First-principles data

- Cu at the Σ7 (21-30)[0001] STGB in hcp Ru, substituting for Ru, 1.64 solute atoms per nm²: PBEsol + Landauer transport (remark: the same calculation in r2SCAN missed its lab check on pure metals' clean boundaries; may not be converged) Δγ_GB (specific resistance change from the clean GB) 0.036 fΩ m², AR 0.615 fΩ m², mean reflection coefficient for electrons 47.3 %, specific Landauer conductance (per unit area) 0.7687 ×10¹⁵ S/m²